Simulation summary

rhombohedral K$_{2}$Sr$_{2}$NF$_{3}$ (space group R$\bar{3}$m, rhombohedral) by r2SCAN+rVV10 → net spin moment 0.00 μB per atom